{"formula": "Ba3HgSb2", "sg": "Immm, orthorhombic", "xc": "a learned potential, which relaxed it where DFT didn't", "volume, as a learned potential alone relaxes it [Å³ per atom]": 44.01, "formation energy, as a learned potential alone relaxes it [eV per atom]": -0.915, "energy above rivals, as a learned potential alone relaxes it [meV per atom]": 176}
{"formula": "PbBi2I", "sg": "P-3m1, trigonal", "xc": "a learned potential, which relaxed it where DFT didn't", "volume, as a learned potential alone relaxes it [Å³ per atom]": 36.15, "formation energy, as a learned potential alone relaxes it [eV per atom]": -0.115, "energy above rivals, as a learned potential alone relaxes it [meV per atom]": 114}
{"formula": "TlBO2", "sg": "P21, monoclinic", "xc": "a learned potential, which relaxed it where DFT didn't", "volume, as a learned potential alone relaxes it [Å³ per atom]": 16.61, "formation energy, as a learned potential alone relaxes it [eV per atom]": -1.945, "energy above rivals, as a learned potential alone relaxes it [meV per atom]": 53}
{"formula": "Li7CaCu", "sg": "P4/mmm, tetragonal", "xc": "a learned potential, which relaxed it where DFT didn't", "volume, as a learned potential alone relaxes it [Å³ per atom]": 20.94, "formation energy, as a learned potential alone relaxes it [eV per atom]": 0.054, "energy above rivals, as a learned potential alone relaxes it [meV per atom]": 74}
{"formula": "K4MgGa5", "sg": "Imm2, orthorhombic", "xc": "a learned potential, which relaxed it where DFT didn't", "volume, as a learned potential alone relaxes it [Å³ per atom]": 29.21, "formation energy, as a learned potential alone relaxes it [eV per atom]": -0.100, "energy above rivals, as a learned potential alone relaxes it [meV per atom]": 43}
{"formula": "SrHg3Te", "sg": "P4/nmm, tetragonal", "xc": "a learned potential, which relaxed it where DFT didn't", "volume, as a learned potential alone relaxes it [Å³ per atom]": 31.04, "formation energy, as a learned potential alone relaxes it [eV per atom]": -0.674, "energy above rivals, as a learned potential alone relaxes it [meV per atom]": 134}
{"formula": "LaTaF8", "sg": "P422, tetragonal", "xc": "a learned potential, which relaxed it where DFT didn't", "volume, as a learned potential alone relaxes it [Å³ per atom]": 12.31, "formation energy, as a learned potential alone relaxes it [eV per atom]": -3.793, "energy above rivals, as a learned potential alone relaxes it [meV per atom]": 5}
{"formula": "NbO2Br", "sg": "P3m1, trigonal", "xc": "the learned potential PET-MAD, at its own relaxed structure and not DFT's", "volume, as a learned potential alone relaxes it [Å³ per atom]": 21.15, "formation energy, as a learned potential alone relaxes it [eV per atom]": -2.264, "energy above rivals, as a learned potential alone relaxes it [meV per atom]": 83}
{"formula": "La3NbN4", "sg": "Pm-3m, cubic", "xc": "a learned potential, which relaxed it where DFT didn't", "volume, as a learned potential alone relaxes it [Å³ per atom]": 16.23, "formation energy, as a learned potential alone relaxes it [eV per atom]": -1.059, "energy above rivals, as a learned potential alone relaxes it [meV per atom]": 347}
{"formula": "GeAs2Te2", "sg": "C2/m", "xc": "a learned potential, which relaxed it where DFT didn't", "volume, as a learned potential alone relaxes it [Å³ per atom]": 28.40, "formation energy, as a learned potential alone relaxes it [eV per atom]": 0.029, "energy above rivals, as a learned potential alone relaxes it [meV per atom]": 64}
{"formula": "YRhAl", "sg": "Cmcm", "xc": "a learned potential, which relaxed it where DFT didn't", "volume, as a learned potential alone relaxes it [Å³ per atom]": 18.95, "formation energy, as a learned potential alone relaxes it [eV per atom]": -0.892, "energy above rivals, as a learned potential alone relaxes it [meV per atom]": 43}
{"formula": "KC2N2", "sg": "Immm, orthorhombic", "xc": "a learned potential, which relaxed it where DFT didn't", "volume, as a learned potential alone relaxes it [Å³ per atom]": 14.11, "formation energy, as a learned potential alone relaxes it [eV per atom]": -0.182, "energy above rivals, as a learned potential alone relaxes it [meV per atom]": 87}
{"formula": "ZrZnGe", "sg": "P63/mmc, hexagonal", "xc": "a learned potential, which relaxed it where DFT didn't", "volume, as a learned potential alone relaxes it [Å³ per atom]": 17.10, "formation energy, as a learned potential alone relaxes it [eV per atom]": -0.483, "energy above rivals, as a learned potential alone relaxes it [meV per atom]": 123}
{"formula": "LaPtBe", "sg": "P213", "xc": "a learned potential, which relaxed it where DFT didn't", "volume, as a learned potential alone relaxes it [Å³ per atom]": 20.03, "formation energy, as a learned potential alone relaxes it [eV per atom]": -0.701, "energy above rivals, as a learned potential alone relaxes it [meV per atom]": 97}
{"formula": "Hf2Nb3H", "sg": "I-4m2, tetragonal", "xc": "a learned potential, which relaxed it where DFT didn't", "volume, as a learned potential alone relaxes it [Å³ per atom]": 16.80, "formation energy, as a learned potential alone relaxes it [eV per atom]": -0.083, "energy above rivals, as a learned potential alone relaxes it [meV per atom]": 61}
{"formula": "ScNbO4", "sg": "P2/c", "xc": "a learned potential, which relaxed it where DFT didn't", "volume, as a learned potential alone relaxes it [Å³ per atom]": 13.01, "formation energy, as a learned potential alone relaxes it [eV per atom]": -3.360, "energy above rivals, as a learned potential alone relaxes it [meV per atom]": 34}
{"formula": "OsBeGe", "sg": "I4mm", "xc": "a learned potential, which relaxed it where DFT didn't", "volume, as a learned potential alone relaxes it [Å³ per atom]": 12.01, "formation energy, as a learned potential alone relaxes it [eV per atom]": -0.204, "energy above rivals, as a learned potential alone relaxes it [meV per atom]": -14}
{"formula": "Li2MgRuAl2", "sg": "P-3m1", "xc": "a learned potential, which relaxed it where DFT didn't", "volume, as a learned potential alone relaxes it [Å³ per atom]": 14.75, "formation energy, as a learned potential alone relaxes it [eV per atom]": -0.282, "energy above rivals, as a learned potential alone relaxes it [meV per atom]": 104}
{"formula": "WTc", "sg": "Pm-3m, cubic", "xc": "a learned potential, which relaxed it where DFT didn't", "volume, as a learned potential alone relaxes it [Å³ per atom]": 15.01, "formation energy, as a learned potential alone relaxes it [eV per atom]": 0.068, "energy above rivals, as a learned potential alone relaxes it [meV per atom]": 68}
{"formula": "W2TcAlSi5", "sg": "I4mm, tetragonal", "xc": "a learned potential, which relaxed it where DFT didn't", "volume, as a learned potential alone relaxes it [Å³ per atom]": 13.37, "formation energy, as a learned potential alone relaxes it [eV per atom]": -0.403, "energy above rivals, as a learned potential alone relaxes it [meV per atom]": 9}
{"formula": "Ti2MoB2", "sg": "Cmmm, orthorhombic", "xc": "a learned potential, which relaxed it where DFT didn't", "volume, as a learned potential alone relaxes it [Å³ per atom]": 11.45, "formation energy, as a learned potential alone relaxes it [eV per atom]": -0.626, "energy above rivals, as a learned potential alone relaxes it [meV per atom]": 52}
{"formula": "Pd2Ga", "sg": "Fm-3m", "xc": "a learned potential, which relaxed it where DFT didn't", "volume, as a learned potential alone relaxes it [Å³ per atom]": 15.99, "formation energy, as a learned potential alone relaxes it [eV per atom]": -0.556, "energy above rivals, as a learned potential alone relaxes it [meV per atom]": 167}
{"formula": "CaRh4Si3P3", "sg": "P-6m2, hexagonal", "xc": "a learned potential, which relaxed it where DFT didn't", "volume, as a learned potential alone relaxes it [Å³ per atom]": 14.56, "formation energy, as a learned potential alone relaxes it [eV per atom]": -0.604, "energy above rivals, as a learned potential alone relaxes it [meV per atom]": 268}
{"formula": "La2RuH6", "sg": "Fm-3m, cubic", "xc": "a learned potential, which relaxed it where DFT didn't", "volume, as a learned potential alone relaxes it [Å³ per atom]": 11.51, "formation energy, as a learned potential alone relaxes it [eV per atom]": -0.519, "energy above rivals, as a learned potential alone relaxes it [meV per atom]": 48}
{"formula": "TiO3H2", "sg": "Cmm2, orthorhombic", "xc": "the learned potential PET-MAD, at its own relaxed structure and not DFT's", "volume, as a learned potential alone relaxes it [Å³ per atom]": 10.69, "formation energy, as a learned potential alone relaxes it [eV per atom]": -2.059, "energy above rivals, as a learned potential alone relaxes it [meV per atom]": 134}
{"formula": "LiCdIn2", "sg": "I4/mmm, tetragonal", "xc": "the learned potential PET-MAD, at its own relaxed structure and not DFT's", "volume, as a learned potential alone relaxes it [Å³ per atom]": 21.68, "formation energy, as a learned potential alone relaxes it [eV per atom]": -0.189, "energy above rivals, as a learned potential alone relaxes it [meV per atom]": 9}
{"formula": "Rb2AgPO4", "sg": "Cmc21, orthorhombic", "xc": "a learned potential, which relaxed it where DFT didn't", "volume, as a learned potential alone relaxes it [Å³ per atom]": 17.27, "formation energy, as a learned potential alone relaxes it [eV per atom]": -2.060, "energy above rivals, as a learned potential alone relaxes it [meV per atom]": 20}
{"formula": "YTe2I", "sg": "Cmcm, orthorhombic", "xc": "a learned potential, which relaxed it where DFT didn't", "volume, as a learned potential alone relaxes it [Å³ per atom]": 31.18, "formation energy, as a learned potential alone relaxes it [eV per atom]": -1.035, "energy above rivals, as a learned potential alone relaxes it [meV per atom]": 239}
{"formula": "Li3Sc3AlGe2", "sg": "P-62m, hexagonal", "xc": "a learned potential, which relaxed it where DFT didn't", "volume, as a learned potential alone relaxes it [Å³ per atom]": 17.88, "formation energy, as a learned potential alone relaxes it [eV per atom]": -0.534, "energy above rivals, as a learned potential alone relaxes it [meV per atom]": 37}
{"formula": "Ni2PdSi", "sg": "I4/mcm, tetragonal", "xc": "a learned potential, which relaxed it where DFT didn't", "volume, as a learned potential alone relaxes it [Å³ per atom]": 11.77, "formation energy, as a learned potential alone relaxes it [eV per atom]": -0.446, "energy above rivals, as a learned potential alone relaxes it [meV per atom]": 68}
{"formula": "LaBe2As2", "sg": "P-3m1, trigonal", "xc": "a learned potential, which relaxed it where DFT didn't", "volume, as a learned potential alone relaxes it [Å³ per atom]": 18.29, "formation energy, as a learned potential alone relaxes it [eV per atom]": -0.758, "energy above rivals, as a learned potential alone relaxes it [meV per atom]": 73}
{"formula": "CsNb3AsTe2", "sg": "P21/m", "xc": "a learned potential, which relaxed it where DFT didn't", "volume, as a learned potential alone relaxes it [Å³ per atom]": 29.24, "formation energy, as a learned potential alone relaxes it [eV per atom]": -0.604, "energy above rivals, as a learned potential alone relaxes it [meV per atom]": 160}